transition-state theory on CCSD(T)//PBE0-D3(BJ) run on the gas-phase reaction P(iPr)3 → PH(iPr)2 + propene (remark: not checked against measurements) finished: log10 of the high-pressure rate constant in s⁻¹ (200 °C) = -19.6, log10 of the high-pressure rate constant in s⁻¹ (300 °C) = -13.8, log10 of the high-pressure rate constant in s⁻¹ (400 °C) = -9.8
transition-state theory on PBE0-D3(BJ) run on gas-phase reaction Mg(NEtMe)2 → MgH(NEtMe) + MeN=CHMe (remark: not checked against measurements; the saddle lies below the separated products) finished: log10 of the high-pressure rate constant in s⁻¹ (200 °C) = 0.2, log10 of the high-pressure rate constant in s⁻¹ (300 °C) = 2.5, log10 of the high-pressure rate constant in s⁻¹ (400 °C) = 4.2
transition-state theory on r²SCAN-D4//PBE0-D3(BJ) run on gas-phase reaction MoO(OtBu)4 → MoO(OH)(OtBu)3 + Me2C=CH2 (remark: not checked against measurements) finished: log10 of the high-pressure rate constant in s⁻¹ (200 °C) = -4.6, log10 of the high-pressure rate constant in s⁻¹ (300 °C) = -1.3, log10 of the high-pressure rate constant in s⁻¹ (400 °C) = 0.9
transition-state theory on ωB97M(2)//PBE0-D3(BJ) run on gas-phase reaction PH2(vinyl) → PH + C2H4 (remark: not checked against measurements; the products need a change of spin) finished: log10 of the high-pressure rate constant in s⁻¹ (200 °C) = -11.9, log10 of the high-pressure rate constant in s⁻¹ (300 °C) = -7.4, log10 of the high-pressure rate constant in s⁻¹ (400 °C) = -4.3
transition-state theory on ωB97M(2)//PBE0-D3(BJ) run on gas-phase reaction SiH3(vinyl) → SiH2 + C2H4 (remark: not checked against measurements) finished: log10 of the high-pressure rate constant in s⁻¹ (200 °C) = -18.4, log10 of the high-pressure rate constant in s⁻¹ (300 °C) = -12.8, log10 of the high-pressure rate constant in s⁻¹ (400 °C) = -8.8
transition-state theory on r²SCAN-D4//PBE0-D3(BJ) run on the gas-phase reaction V(NtBu)(OtBu)3 → V(NtBu)(OH)(OtBu)2 + Me2C=CH2 (remark: not checked against measurements) finished: log10 of the high-pressure rate constant in s⁻¹ (200 °C) = -7.7, log10 of the high-pressure rate constant in s⁻¹ (300 °C) = -3.8, log10 of the high-pressure rate constant in s⁻¹ (400 °C) = -1.1
transition-state theory on ωB97M-V//PBE0-D3(BJ) run on gas-phase reaction P(NHtBu)3 → P(NH2)(NHtBu)2 + Me2C=CH2 (remark: not checked against measurements) finished: log10 of the high-pressure rate constant in s⁻¹ (200 °C) = -18.0, log10 of the high-pressure rate constant in s⁻¹ (300 °C) = -12.5, log10 of the high-pressure rate constant in s⁻¹ (400 °C) = -8.6
transition-state theory on r²SCAN-D4//PBE0-D3(BJ) run on gas-phase reaction P(nPr)3 → PH(nPr)2 + propene (remark: not checked against measurements) finished: log10 of the high-pressure rate constant in s⁻¹ (200 °C) = -16.3, log10 of the high-pressure rate constant in s⁻¹ (300 °C) = -11.0, log10 of the high-pressure rate constant in s⁻¹ (400 °C) = -7.3
transition-state theory on ωB97M-V//PBE0-D3(BJ) run on the gas-phase reaction Cd(OtBu)2 → Cd(OH)(OtBu) + Me2C=CH2 (remark: not checked against measurements) finished: log10 of the high-pressure rate constant in s⁻¹ (200 °C) = -13.5, log10 of the high-pressure rate constant in s⁻¹ (300 °C) = -8.6, log10 of the high-pressure rate constant in s⁻¹ (400 °C) = -5.2
transition-state theory on CCSD(T)//PBE0-D3(BJ) run on gas-phase reaction S(OtBu)2 → S(OH)(OtBu) + Me2C=CH2 (remark: not checked against measurements) finished: log10 of the high-pressure rate constant in s⁻¹ (200 °C) = -10.4, log10 of the high-pressure rate constant in s⁻¹ (300 °C) = -6.1, log10 of the high-pressure rate constant in s⁻¹ (400 °C) = -3.1
transition-state theory on r²SCAN-D4//PBE0-D3(BJ) run on gas-phase reaction InMe2(OiPr) → InHMe2 + Me2CO (remark: not checked against measurements; the saddle lies below the separated products) finished: log10 of the high-pressure rate constant in s⁻¹ (200 °C) = 3.2, log10 of the high-pressure rate constant in s⁻¹ (300 °C) = 4.9, log10 of the high-pressure rate constant in s⁻¹ (400 °C) = 6.2
transition-state theory on r²SCAN-D4//PBE0-D3(BJ) run on gas-phase reaction Zr(nBu)Cl3 → ZrHCl3 + C4H8, C4H8: 1-butene (remark: not checked against measurements; the saddle lies below the separated products) finished: log10 of the high-pressure rate constant in s⁻¹ (200 °C) = 0.6, log10 of the high-pressure rate constant in s⁻¹ (300 °C) = 2.7, log10 of the high-pressure rate constant in s⁻¹ (400 °C) = 4.3
transition-state theory on ωB97M(2)//PBE0-D3(BJ) run on gas-phase reaction Sc(NEtMe)3 → ScH(NEtMe)2 + MeN=CHMe (remark: not checked against measurements; the saddle lies below the separated products) finished: log10 of the high-pressure rate constant in s⁻¹ (200 °C) = -0.5, log10 of the high-pressure rate constant in s⁻¹ (300 °C) = 3.1, log10 of the high-pressure rate constant in s⁻¹ (400 °C) = 5.6
transition-state theory on ωB97M-V//PBE0-D3(BJ) run on gas-phase reaction Ta(nBu)Cl4 → TaHCl4 + C4H8, C4H8: 1-butene (remark: not checked against measurements; the saddle lies below the separated products) finished: log10 of the high-pressure rate constant in s⁻¹ (200 °C) = 3.3, log10 of the high-pressure rate constant in s⁻¹ (300 °C) = 5.0, log10 of the high-pressure rate constant in s⁻¹ (400 °C) = 6.2
transition-state theory on ωB97M-V//PBE0-D3(BJ) run on gas-phase reaction ZnCl(OiPr) → ZnCl(OH) + propene (remark: not checked against measurements) finished: log10 of the high-pressure rate constant in s⁻¹ (200 °C) = -13.7, log10 of the high-pressure rate constant in s⁻¹ (300 °C) = -8.8, log10 of the high-pressure rate constant in s⁻¹ (400 °C) = -5.4
transition-state theory on ωB97M(2)//PBE0-D3(BJ) run on gas-phase reaction SnH3Me → SnH2 + CH4 (remark: not checked against measurements) finished: log10 of the high-pressure rate constant in s⁻¹ (200 °C) = -12.8, log10 of the high-pressure rate constant in s⁻¹ (300 °C) = -8.2, log10 of the high-pressure rate constant in s⁻¹ (400 °C) = -4.9